DFT results

r²SCAN+rVV10 run on Na2In2As3 (space group C2/m) finished: In 5s orbital occupancy per atom = 1.1, centroid of the occupied In 5s PDOS (EF = 0) = -6.72 eV, In 5p orbital occupancy per atom = 1.7, As 4s orbital occupancy per atom = 1.6, centroid of the occupied As 4s PDOS (EF = 0) = -11.05 eV, As 4p orbital occupancy per atom = 3.9
DFT-r2SCAN run on RaGd2PtO5 (radium gadolinium platinum oxide) (space group P4/mbm) finished: Gd 5d orbital occupancy per atom = 1.2, occupied Gd 5d band center relative to the valence band maximum = -3.30 eV, Gd 4f orbital occupancy per atom = 7.1, occupied Gd 4f band center relative to the valence band maximum = -3.36 eV, Pt 5d orbital occupancy per atom = 8.3, occupied Pt 5d band center relative to the valence band maximum = -2.49 eV
r²SCAN+U run on CrV3O9 (chromium vanadium oxide) (space group C2/c) finished: Cr 3d orbital occupancy per atom = 4.0, occupied Cr 3d band center relative to the valence band maximum = -2.19 eV, V 3d orbital occupancy per atom = 2.9, occupied V 3d band center relative to the valence band maximum = -4.06 eV, O 2p orbital occupancy per atom = 4.8, occupied O 2p band center relative to the valence band maximum = -3.08 eV
DFT-r2SCAN run on Tm3Ni6Si2 (thulium nickel silicide) (space group Im-3m) finished: Tm 5d orbital occupancy per atom = 2.3, centroid of the occupied Tm 5d PDOS (EF = 0) = -2.70 eV, Ni 3d orbital occupancy per atom = 8.9, centroid of the occupied Ni 3d PDOS (EF = 0) = -2.24 eV, Si 3p orbital occupancy per atom = 3.2, centroid of the occupied Si 3p PDOS (EF = 0) = -3.96 eV
r²SCAN+rVV10 run on C3H8Cl4N2O2W (space group P2_1/c) finished: N 2p orbital occupancy per atom = 3.6, occupied N 2p band center relative to the valence band maximum = -4.79 eV, H 1s orbital occupancy per atom = 0.6, occupied H 1s band center relative to the valence band maximum = -5.12 eV, W 5d orbital occupancy per atom = 3.4, occupied W 5d band center relative to the valence band maximum = -4.42 eV
DFT-r2SCAN run on intermetallic Mo2Rh3Zn (space group P4/mmm) finished: Mo 4d orbital occupancy per atom = 5.1, centroid of the occupied Mo 4d PDOS (EF = 0) = -2.77 eV, Rh 4d orbital occupancy per atom = 8.3, centroid of the occupied Rh 4d PDOS (EF = 0) = -2.89 eV, Zn 3d orbital occupancy per atom = 10, centroid of the occupied Zn 3d PDOS (EF = 0) = -7.09 eV
r²SCAN+rVV10 run on BaAgTaS4 (barium silver tantalum sulfide) (space group P2_1/m) finished: Ag 4d orbital occupancy per atom = 9.8, occupied Ag 4d band center relative to the valence band maximum = -3.00 eV, Ba 5p orbital occupancy per atom = 6.0, occupied Ba 5p band center relative to the valence band maximum = -12.56 eV, Ta 5d orbital occupancy per atom = 3.7, S 3p orbital occupancy per atom = 4.8
DFT-r2SCAN run on Sr3RuC4 (strontium ruthenium carbide) (space group C2/m) finished: Ru 4d orbital occupancy per atom = 7.8, centroid of the occupied Ru 4d PDOS (EF = 0) = -1.60 eV, C 2p orbital occupancy per atom = 3.4, centroid of the occupied C 2p PDOS (EF = 0) = -4.74 eV
DFT-r2SCAN run on K3Tl(SeO4)2 (space group P-3m1) finished: Se 4p orbital occupancy per atom = 1.4, occupied Se 4p band center relative to the valence band maximum = -5.31 eV, O 2p orbital occupancy per atom = 4.9, occupied O 2p band center relative to the valence band maximum = -2.22 eV
r²SCAN+U+rVV10 run on Mg2NiBr6 (magnesium nickel bromide) (space group C2/m) finished: Ni 3d orbital occupancy per atom = 8.3, occupied Ni 3d band center relative to the valence band maximum = -3.27 eV, Br 4p orbital occupancy per atom = 5.6, occupied Br 4p band center relative to the valence band maximum = -1.77 eV
r²SCAN+U+rVV10 run on C7H9CoNO7 (space group P-1) finished: N 2p orbital occupancy per atom = 3.6, occupied N 2p band center relative to the valence band maximum = -4.66 eV, H 1s orbital occupancy per atom = 0.5, occupied H 1s band center relative to the valence band maximum = -6.93 eV, Co 3d orbital occupancy per atom = 7.2, occupied Co 3d band center relative to the valence band maximum = -2.20 eV
DFT-r2SCAN run on HfCo4Si2 (hafnium cobalt silicide) (space group P4_2/mnm) finished: Hf 5d orbital occupancy per atom = 3.3, centroid of the occupied Hf 5d PDOS (EF = 0) = -2.99 eV, Co 3d orbital occupancy per atom = 7.8, centroid of the occupied Co 3d PDOS (EF = 0) = -2.59 eV, Si 3p orbital occupancy per atom = 3.2, centroid of the occupied Si 3p PDOS (EF = 0) = -4.26 eV
DFT-r2SCAN run on CdGaON (space group Pca21) finished: Cd 4d orbital occupancy per atom = 9.9, occupied Cd 4d band center relative to the valence band maximum = -7.19 eV, Ga 4s orbital occupancy per atom = 0.7, occupied Ga 4s band center relative to the valence band maximum = -6.79 eV, Ga 4p orbital occupancy per atom = 1.0, occupied Ga 4p band center relative to the valence band maximum = -3.49 eV
r²SCAN+rVV10 run on K3La3CeS8 (space group R-3m) finished: Ce 4f orbital occupancy per atom = 1.0, occupied Ce 4f band center relative to the valence band maximum = -0.30 eV, S 3p orbital occupancy per atom = 4.8, occupied S 3p band center relative to the valence band maximum = -0.92 eV
DFT-r2SCAN run on Y4Ni3Ga (space group Pmm2) finished: Y 4d orbital occupancy per atom = 2.1, centroid of the occupied Y 4d PDOS (EF = 0) = -1.89 eV, Ni 3d orbital occupancy per atom = 8.9, centroid of the occupied Ni 3d PDOS (EF = 0) = -1.82 eV, Ga 4s orbital occupancy per atom = 1.2, centroid of the occupied Ga 4s PDOS (EF = 0) = -6.58 eV
r²SCAN+U run on CuCoV4O12 (copper cobalt vanadium oxide) (space group P1) finished: O 2p orbital occupancy per atom = 4.8, occupied O 2p band center relative to the valence band maximum = -3.15 eV
DFT-r2SCAN run on CaWB3 (calcium tungsten boride) (space group P2_1/m) finished: W 5d orbital occupancy per atom = 4.9, centroid of the occupied W 5d PDOS (EF = 0) = -3.42 eV, B 2p orbital occupancy per atom = 2.6, centroid of the occupied B 2p PDOS (EF = 0) = -4.64 eV
DFT-r2SCAN run on intermetallic SrRh4Sn2 (space group P4_2/mnm) finished: Rh 4d orbital occupancy per atom = 8.4, centroid of the occupied Rh 4d PDOS (EF = 0) = -2.39 eV, Sn 5s orbital occupancy per atom = 1.4, centroid of the occupied Sn 5s PDOS (EF = 0) = -7.95 eV, Sn 5p orbital occupancy per atom = 2.8, centroid of the occupied Sn 5p PDOS (EF = 0) = -3.07 eV
DFT-r2SCAN run on Sc6BiSb3As2 (space group C2/m) finished: As 4p orbital occupancy per atom = 4.1, centroid of the occupied As 4p PDOS (EF = 0) = -2.85 eV
r²SCAN+rVV10 run on C6H3O2NCl2 (space group P-1) finished: C 2p orbital occupancy per atom = 2.6, occupied C 2p band center relative to the valence band maximum = -4.75 eV, H 1s orbital occupancy per atom = 0.7, occupied H 1s band center relative to the valence band maximum = -5.60 eV, O 2p orbital occupancy per atom = 4.3, occupied O 2p band center relative to the valence band maximum = -3.56 eV
DFT-r2SCAN run on intermetallic CaLaMgGa (space group F-43m) finished: La 5d orbital occupancy per atom = 2.7, centroid of the occupied La 5d PDOS (EF = 0) = -1.64 eV, La 4f orbital occupancy per atom = 0.1, centroid of the occupied La 4f PDOS (EF = 0) = -0.83 eV, Ga 4s orbital occupancy per atom = 1.4, centroid of the occupied Ga 4s PDOS (EF = 0) = -5.92 eV
r²SCAN+rVV10 run on Ge(IO3)4 (space group P-1) finished: O 2p orbital occupancy per atom = 4.9, occupied O 2p band center relative to the valence band maximum = -2.58 eV
DFT-r2SCAN run on intermetallic Cu5Au2Ga (space group I4/mmm) finished: Cu 3d orbital occupancy per atom = 9.8, centroid of the occupied Cu 3d PDOS (EF = 0) = -3.03 eV, Au 5d orbital occupancy per atom = 9.7, centroid of the occupied Au 5d PDOS (EF = 0) = -4.82 eV, Ga 4s orbital occupancy per atom = 1.3, centroid of the occupied Ga 4s PDOS (EF = 0) = -7.35 eV
DFT-r2SCAN run on intermetallic Li5Zn2Al2 (space group P-3m1) finished: Zn 3d orbital occupancy per atom = 10, centroid of the occupied Zn 3d PDOS (EF = 0) = -7.33 eV, Al 3p orbital occupancy per atom = 3.2, centroid of the occupied Al 3p PDOS (EF = 0) = -2.26 eV
DFT-r2SCAN run on LiSr2InGe2 (lithium strontium indium germanide) (space group Pnma) finished: Ge 4p orbital occupancy per atom = 3.7, centroid of the occupied Ge 4p PDOS (EF = 0) = -1.94 eV
DFT-r2SCAN run on Sc5Si2Bi (space group I4/mcm) finished: Bi 6p orbital occupancy per atom = 4.0, centroid of the occupied Bi 6p PDOS (EF = 0) = -3.31 eV
r²SCAN+rVV10 run on LaIrSb2 (lanthanum iridium antimonide) (space group Cmmm) finished: La 5d orbital occupancy per atom = 2.1, centroid of the occupied La 5d PDOS (EF = 0) = -3.26 eV, La 4f orbital occupancy per atom = 0.2, centroid of the occupied La 4f PDOS (EF = 0) = -2.24 eV, Ir 5d orbital occupancy per atom = 8.2, centroid of the occupied Ir 5d PDOS (EF = 0) = -3.06 eV
DFT-r2SCAN run on intermetallic CrZn3 (space group I4/mmm) finished: Cr 3d orbital occupancy per atom = 5.4, centroid of the occupied Cr 3d PDOS (EF = 0) = -1.99 eV, Zn 3d orbital occupancy per atom = 10, centroid of the occupied Zn 3d PDOS (EF = 0) = -7.67 eV
r²SCAN+rVV10 run on Ba2ZnBiSb (barium zinc bismuth antimonide) (space group Cmc2_1) finished: Ba 5p orbital occupancy per atom = 6.0, occupied Ba 5p band center relative to the valence band maximum = -13.67 eV, Zn 3d orbital occupancy per atom = 10, occupied Zn 3d band center relative to the valence band maximum = -7.15 eV, Bi 6s orbital occupancy per atom = 1.8, occupied Bi 6s band center relative to the valence band maximum = -10.24 eV
DFT-r2SCAN run on intermetallic Zr2Fe2Ni5 (space group C2/m) finished: Zr 4d orbital occupancy per atom = 3.2, centroid of the occupied Zr 4d PDOS (EF = 0) = -2.65 eV, Fe 3d orbital occupancy per atom = 6.7, centroid of the occupied Fe 3d PDOS (EF = 0) = -2.98 eV, Ni 3d orbital occupancy per atom = 8.8, centroid of the occupied Ni 3d PDOS (EF = 0) = -2.17 eV
r²SCAN+U run on CoTi(PO4)2 (space group P1) finished: O 2p orbital occupancy per atom = 5.0, occupied O 2p band center relative to the valence band maximum = -4.45 eV
DFT-r2SCAN run on CsLiSO4 (caesium lithium sulphate) (space group Pnma) finished: Cs 5p orbital occupancy per atom = 6.0, occupied Cs 5p band center relative to the valence band maximum = -6.15 eV, S 3p orbital occupancy per atom = 1.2, occupied S 3p band center relative to the valence band maximum = -5.92 eV, O 2p orbital occupancy per atom = 5.0, occupied O 2p band center relative to the valence band maximum = -2.55 eV